PBEsol+SOC gives FePt₃ (space group I4/mmm) a density of states within about 0.2 eV of the Fermi energy of 1.036 states/eV per atom, a maximum local spin moment of 3.104 Bohr magnetons and a maximum absolute local orbital moment of 0.097 Bohr magnetons. Experiment gives FePt3 (Cu3Au type, Pm-3m) an ordered moment of 3.3 μB (for Fe, atomically ordered, neutron diffraction).
GAM gives Pt₈Ni (space group I4/mmm) a density of states within about 0.2 eV of the Fermi energy of 1.524 states/eV per atom, a spin polarisation of the electronic states near the Fermi level of -40.99 % and a maximum local spin moment of 0.942 Bohr magnetons.
DFT-HSE06 gives Sc₅Co₄Ga (101) (space group P4/mmm) (film thickness 9.2 Å) a density of states within about 0.2 eV of the Fermi energy of 0.410 states/eV per atom and a maximum local spin moment of 1.659 Bohr magnetons.
DFT (LDA) predicts that TiMo₄ (space group R-3m) has a density of states within about 0.2 eV of the Fermi energy of 0.551 states/eV per atom.
HSEsol predicts that Sc₄CP₂ (010) (space group Pbam) (film thickness 15.5 Å) has a density of states within about 0.2 eV of the Fermi energy of 0.591 states/eV per atom.
DFT-r2SCAN predicts that TiPt₂Zn₂ (110) (space group C2/m) (film thickness 9.8 Å) has a density of states within about 0.2 eV of the Fermi energy of 0.642 states/eV per atom.
r2SCAN+D3(BJ) gives Zr₄AsN₂S (space group P-6m2) a density of states within about 0.2 eV of the Fermi energy of 0.374 states/eV per atom.
N12 gives CaAg₃In (100) (space group I4mm) (film thickness 6.2 Å) a density of states within about 0.2 eV of the Fermi energy of 0.594 states/eV per atom.
BLYP gives HfCuZn (10-10) (space group P-62m) (film thickness 17.5 Å) a density of states within about 0.2 eV of the Fermi energy of 0.799 states/eV per atom.
DFT-r2SCAN predicts that a (110) thin film of Ba₂ZnIn (thickness ~14 Å, Ca replacing the outermost Ba atoms) has a density of states within about 0.2 eV of the Fermi energy of 0.776 states/eV per atom.
WC predicts that Ba₂NiZn (space group R3m) has a density of states within about 0.2 eV of the Fermi energy of 0.630 states/eV per atom, an average Fermi velocity of 3.581 10⁵ m/s, a C11 of 49.20 GPa, a C12 of 28.94 GPa, a C13 of 11.44 GPa and a C33 of 31.96 GPa.
DFT-HSE06 gives Nb₃Al₂ (space group P4/mbm) a density of states within about 0.2 eV of the Fermi energy of 0.295 states/eV per atom.